Calculated properties

Formula & Case & Theory & Remark & Result \\
\hline
the aqueous cleavage of the Ge-O bond of GeF3-OGe(OH)3 (a cluster model of GeO2) by HF with H3O⁺ & 3 further explicit waters, etchant at 1 mol/L, its parts already together, associative path & ωB97M-V/C-PCM//B3LYP-D4 & this method missed its lab check & largest free energy barrier at 25 °C measured from the reactants or any preceding minimum 56.7 kJ/mol; log10(k_Eyring/s⁻¹) per bond at 25 °C with 1 mol/L pre-associated etchant 2.9 \\
dissociation of adsorbed Al(CH3CH(CH2)CH3)2Cl into adsorbed Al(CH3CH(CH2)CH3)Cl and CH3CH(CH2)CH3 on Al/Ir-terminated IrAl(110) & - & r2SCAN+rVV10//rev-vdW-DF2 & the same calculation in rev-vdW-DF2 missed its lab check; an adsorbate has partly split & activation barrier relative to the adsorbed reactant 0.59 eV \\
a free-standing (110) film of 8 cation layers cut from polar orthorhombic (Pca21) HfO2 & polar axis c, at +1.5% biaxial strain, bare & r2SCAN+rVV10 & not checked against measurements & ECoN in cation layer 1 from the surface (mean of both sides) 5.2; ECoN in cation layer 2 from the surface (mean of both sides) 6.6; ECoN in cation layer 3 from the surface (mean of both sides) 6.8; ECoN in cation layer 4 from the surface (mean of both sides) 6.8 \\
Cl interstitial in 1:3:2 (In:Ga:Zn) amorphous In-Ga-Zn oxide & at a site where it rests at charge -1 as a chloride ion, with Cl bonded to Zn at 2.52 Å, Ga at 2.59 Å, Ga at 2.64 Å, In at 2.93 Å, Fermi level at the conduction band minimum, against ½Cl2 & DD-PBE0 & a learned potential made the glass; not checked against measurements; one site in one model; includes a lasting rearrangement of the glass & formation energy at charge -1 -1.84 eV \\